Computed values

| formula | space group | case | method | remark | result |
|---|---|---|---|---|---|
| tetragonal perovskite barium titanate | - | Pt-for-Ba substitution (PtBa) | HSE | the perfect host is probably unstable at 0 K; not converged with the cell's size; spin-orbit coupling matters here, and is left out; less sure for a partly filled d or f shell; an unsure finite-size correction; the host's gap is unsure | (+6/+5) thermodynamic transition level above the valence band edge 0.40 eV; (+6/+5) thermodynamic transition level below the conduction band edge 2.95 eV |
| titanium diboride | P6/mmm, hexagonal | AlB2-type, (0001)[2-1-10] shear, other stress components relaxed | GGA-PBEsol | - | true stress in shear at 1.4% strain 3.86 GPa; true stress in shear at 3.5% strain 9.60 GPa; true stress in shear at 7% strain 18.7 GPa; true stress in shear at 10.5% strain 27.1 GPa; true stress in shear at 14% strain 34.2 GPa; true stress in shear at 17.5% strain 40.0 GPa |
| HF(ads) → F(ads) + H(ads) on Mo3Si(110) (Si termination) with 8.9 F nm⁻² preadsorbed | - | supercell area of 1.35 nm² | RPBE//rev-vdW-DF2 | the surface itself rearranges; any barrier to entering the layer is left out | saddle-point energy with respect to the gaseous reactant 0.58 eV |
| pristine C54 TiSi2(001) | - | Si atom (bonded to 2 Si and 2 Ti of the surface) of reacted SiI4 (split into Si (on Si and Ti) and 4 × I (on Ti)), coverage = 0.64/nm2 | PBEsol ΔSCF on r²SCAN+rVV10 geometries | its lab check passed, but had no case like this; the thin slab distorts; the surface is metastable, as it has a lower form; other products may be lower | Si 2p3/2 BE (vs. EF, one-point calibration to experiment) 98.53 eV; Si 2p3/2 binding energy shift relative to the substrate peak -0.63 eV |
| amorphous gallium zinc oxide with an atomic Ga:Zn ratio of 1:1 | - | O atom (bonded to 1 Ga and 3 Zn; 3.93 Å from the defect) at interstitial H (charge -1; as a hydroxyl; nearest metals Zn at 2.6 Å, Ga at 2.6 Å, Zn at 2.7 Å, Zn at 2.8 Å and Ga at 2.9 Å) | HSE06 on r²SCAN geometries | such values missed their lab check; a learned potential made the glass; metals trap two of the electrons | C_Q (e²qQ/h) of ¹⁷O 3.21 MHz |
| amorphous Al2O3 film on amorphous InGaZn4O7 | - | O vacancy with added F (charge +1; 0.3 Å into the amorphous Al2O3 from the interface; nearest its centre are F at 0.0 Å, Al at 1.8 Å and Zn at 2.1 Å) in a stack | PBEsol on HSE06 geometries | atoms' shifts narrowly missed their lab check; one small model of the interface | defect-induced initial-state Al 2p CLS of a single atom at 1.8 Å from the centre of the defect 0.36 eV; defect-induced initial-state Zn 2p CLS of a single atom at 2.1 Å from the centre of the defect 0.39 eV; defect-induced initial-state Zn 2p CLS of a single atom at 2.2 Å from the centre of the defect 0.23 eV; defect-induced initial-state O 1s CLS of a single atom at 2.5 Å from the centre of the defect 0.40 eV; initial-state O 1s core-electron binding energy shift (ΔCEBE) induced by the defect on one atom lying 2.8 Å from its centre, the lower in value of 2 classes at that radius 0.17 eV; defect-induced initial-state O 1s binding-energy shift for one atom 2.8 Å from the defect center (higher-valued of 2 site types at that distance) 0.30 eV |
| β-gallium oxide | C2/m, monoclinic | Cd-for-Ga substitution (CdGa), octahedral Ga position, defect charge -1, N_defect = 1 x 10^20 cm^-3, carrier scattering of phonons omitted | PBEsol (partly with r²SCAN force constants) + T-matrix and Boltzmann transport | the same calculation in r2SCAN missed its lab check on dopants that give free carriers; the defect's scattering is probably a little low; the longest shear waves are probably too slow | mean phonon relaxation rate due to defect scattering at 1 THz 0.34 ns⁻¹ |
| hydroxylated α-cristobalite SiO2(101) (single silanols, 4.9 OH/nm²) | - | surface O atom (bonded to H and Si, and to Ta of the adsorbate; donating an H bond to O; 0.2 Å below the adsorbate-free surface's top heavy atom) beside intact adsorbed TaBr5, coverage = 0.61/nm2 | HSE06 ΔSCF on r²SCAN+rVV10 geometries | its lab check passed, but had no case like this | O 1s binding energy (referenced to the vacuum level of the adsorbate-free surface, calibrated to one measured line) 539.09 eV; O 1s binding energy shift relative to the substrate peak 1.14 eV |
| Se vacancy decorated with F near the amorphous Al2O3/monolayer WSe2 interface | - | d = 1.6 Å from interface 1 into ML WSe2 | HISS | one site in one model; includes a wider rearrangement of the stack; not checked against measurements | ΔE_pass vs. F2 molecules, Fermi level at the monolayer WSe2 midgap (exothermic < 0) -4.52 eV; passivation reaction energy (negative if exothermic) from HF, releasing 1/2 H2 (Fermi level at mid-gap of monolayer WSe2) -1.48 eV |
| fluorinated monoclinic ZrO2(-111) surface with 18.0 F atoms per nm² | - | recoil ejection of ZrF from the surface, outward-normal kick to the whole ZrF group incl. shared ligands, 3 Zr-O, 3 Zr-F and 1 F-Zr bonds to the surface, Zr 2.30 Å below the highest atom, 1.33 nm² cell, 0 K | r²SCAN molecular dynamics | not checked against measurements; may be off, as the trajectory didn't conserve energy well | estimated outward kinetic energy of the ejected ZrF2O after a recoil of 17.5 eV 0.41 eV |
| H in place of one Si atom 0.7 Å below the Si/Ti-terminated TiSi(210) surface | - | axes b < c < a, H sits at the side of the vacancy, whose formation is included | r²SCAN+rVV10 on rescaled rev-vdW-DF2 geometries | the same calculation in rev-vdW-DF2 missed its lab check on pure metals | defect formation energy of substitutional H at Si site, referenced to gaseous ½ H2 and elemental solid Si 2.21 eV; impurity segregation energy, E(this site) − E(same site type 5.0 Å deep) 0.27 eV |
| monoclinic hafnium oxide | - | Co-for-Hf substitution (CoHf), -2 charge state with 3 unpaired e⁻ | r²SCAN | - | distance between Co and its 4th closest O neighbour 2.19 Å; Co–O stretching force constant for the 4th nearest O atom 0.2 eV/Å²; distance between Co and its 5th closest O neighbour 2.26 Å; Co–O stretching force constant for the 5th nearest O atom -0.1 eV/Å²; distance between Co and its 6th closest O neighbour 2.27 Å; Co–O stretching force constant for the 6th nearest O atom -0.5 eV/Å² |
| HfSSe (Se-Hf-S upward) on HfS2, AbC BaC stacked heterobilayer | - | anion positions in capital letters, lowest plane first, strained to remove the lattice mismatch | rev-vdW-DF2 | not checked against measurements | VBM relative to the vacuum level above -5.850 eV; conduction-band minimum (CBM) measured from the upper-surface vacuum level -5.376 eV |
| gaseous IrF(CO)3 | - | name: tricarbonylfluoroiridium | binary-encounter-Bethe (BEB) theory on G0W0 levels//ωB97X-D3(BJ) | not checked against measurements | total electron-impact ionization cross section at 70 eV 15.8 Å²; total electron-impact ionization cross section at 100 eV 16.1 Å²; total electron-impact ionization cross section at 200 eV 13.7 Å²; total electron-impact ionization cross section at 500 eV 8.58 Å²; total electron-impact ionization cross section at 1000 eV 5.34 Å² |
| surface reaction AlClI2* → AlClI* + I* over η2-CuAl(001) (Al/Cu termination, b < c < a setting) | - | - | rev-vdW-DF2 | this method puts whole depositions too far uphill | ΔE_rxn (species adsorbed separately) -0.02 eV |
| vacancy on the C site near the SiO2-on-4H-SiC(11-20) interface | - | d = 0.8 Å into 4H-SiC (interface 2), bonds to 1 O + 3 Si | HISS | one site in one model; one charge is only metastable; the defect moves or rebonds away from this site; includes a wider rearrangement of the stack; the same calculation in HSE06 missed its lab check | Fermi level above the 4H-SiC VBM at which charge states 0 and -2 have equal formation energy 4.26 eV |